DFT results

ScWRh6 [P4/mmm] by r2SCAN meta-GGA → mean Bader basin volume (Sc) 9.2 Å³, mean Bader basin volume (W) 13.1 Å³, mean Bader basin volume (Rh) 15.5 Å³
RbCuCdSe2 [Cmme] by r²SCAN+rVV10 → mean Bader basin volume (Rb) 28.5 Å³, mean Bader basin volume (Cu) 18.9 Å³, mean Bader basin volume (Cd) 19.7 Å³, mean Bader basin volume (Se) 34.2 Å³
BaPt6Ga12 [R-3m] by r2SCAN meta-GGA → mean Bader basin volume (Ba) 25.9 Å³, mean Bader basin volume (Pt) 22.1 Å³, mean Bader basin volume (Ga) 14.5 Å³
Sc2MgRh4In [R-3m] by r2SCAN meta-GGA → mean Bader basin volume (Sc) 9.8 Å³, mean Bader basin volume (Mg) 5.3 Å³, mean Bader basin volume (Rh) 21.8 Å³, mean Bader basin volume (In) 15.8 Å³
SrSb2F12 [C2] by r²SCAN+rVV10 → mean Bader basin volume (Sr) 17.5 Å³, mean Bader basin volume (Sb) 8.3 Å³, mean Bader basin volume (F) 15.7 Å³
Pd5Al2 [Ibam] by r2SCAN meta-GGA → mean Bader basin volume (Pd) 18.2 Å³, mean Bader basin volume (Al) 6.1 Å³
LaPtP [I41md] by r2SCAN meta-GGA → mean Bader basin volume (La) 20.5 Å³, mean Bader basin volume (Pt) 23.4 Å³, mean Bader basin volume (P) 19.8 Å³
ytterbium dodecaboride (YbB12) [Fm-3m] by r2SCAN meta-GGA → mean Bader basin volume (Yb) 12.4 Å³, mean Bader basin volume (B) 7.6 Å³
C14H22Cu3O16S2 [P-1] by r²SCAN+rVV10 → mean Bader basin volume (Cu) 9.9 Å³, mean Bader basin volume (H) 4.4 Å³, mean Bader basin volume (C) 10.2 Å³, mean Bader basin volume (O) 16.0 Å³, mean Bader basin volume (S) 5.2 Å³
Cu3Ni4ZrO12 [Im-3] by r²SCAN+U → mean Bader basin volume (Cu) 9.2 Å³, mean Bader basin volume (Ni) 7.0 Å³, mean Bader basin volume (Zr) 10.2 Å³, mean Bader basin volume (O) 9.8 Å³
ruthenium tetraphosphide (RuP4) [C2/c] by r2SCAN meta-GGA → mean Bader basin volume (Ru) 15.2 Å³, mean Bader basin volume (P) 16.1 Å³
Rb2Tl2Te3 [C2/m] by r²SCAN+rVV10 → mean Bader basin volume (Rb) 30.6 Å³, mean Bader basin volume (Tl) 33.3 Å³, mean Bader basin volume (Te) 51.3 Å³
Rb2Y2SeS3 [P3m1] by r²SCAN+rVV10 → mean Bader basin volume (Rb) 27.5 Å³, mean Bader basin volume (Y) 14.8 Å³, mean Bader basin volume (Se) 36.6 Å³, mean Bader basin volume (S) 33.4 Å³
Zr3AuN [Pm-3m] by r2SCAN meta-GGA → mean Bader basin volume (Zr) 14.8 Å³, mean Bader basin volume (Au) 31.4 Å³, mean Bader basin volume (N) 12.0 Å³
Y2GaSb [Cmcm] by r²SCAN+rVV10 → mean Bader basin volume (Y) 17.4 Å³, mean Bader basin volume (Ga) 31.1 Å³, mean Bader basin volume (Sb) 41.5 Å³
V6AlSb [Amm2] by r2SCAN meta-GGA → mean Bader basin volume (V) 13.0 Å³, mean Bader basin volume (Al) 14.8 Å³, mean Bader basin volume (Sb) 23.0 Å³
ammonium fluoride-III by r²SCAN+rVV10 → mean Bader basin volume (N) 12.1 Å³, mean Bader basin volume (H) 2.1 Å³, mean Bader basin volume (F) 13.7 Å³
xenon fluoride nitrate (XeNO3F) [P21/c] by r²SCAN+rVV10 → mean Bader basin volume (Xe) 30.9 Å³, mean Bader basin volume (N) 5.3 Å³, mean Bader basin volume (O) 14.4 Å³, mean Bader basin volume (F) 15.0 Å³
La2Rh2Ga [Cmce] by r2SCAN meta-GGA → mean Bader basin volume (La) 22.4 Å³, mean Bader basin volume (Rh) 23.1 Å³, mean Bader basin volume (Ga) 19.1 Å³
SrCl2F8 [I422] by r2SCAN meta-GGA → mean Bader basin volume (Sr) 16.8 Å³, mean Bader basin volume (Cl) 13.7 Å³, mean Bader basin volume (F) 15.1 Å³
cesium zinc phosphate (CsZnPO4) [Pnma] by r2SCAN meta-GGA → mean Bader basin volume (Cs) 36.2 Å³, mean Bader basin volume (Zn) 10.6 Å³, mean Bader basin volume (P) 2.8 Å³, mean Bader basin volume (O) 16.8 Å³
NiPt8Ga2 [C2/m] by r2SCAN meta-GGA → mean Bader basin volume (Ni) 10.4 Å³, mean Bader basin volume (Pt) 16.5 Å³, mean Bader basin volume (Ga) 9.9 Å³
K3BiO4 [P-1] by r2SCAN meta-GGA → mean Bader basin volume (K) 20.2 Å³, mean Bader basin volume (Bi) 16.3 Å³, mean Bader basin volume (O) 18.5 Å³
Sc4Au2ZnGa [R-3m] by r2SCAN meta-GGA → mean Bader basin volume (Sc) 11.5 Å³, mean Bader basin volume (Au) 30.0 Å³, mean Bader basin volume (Zn) 21.4 Å³, mean Bader basin volume (Ga) 25.3 Å³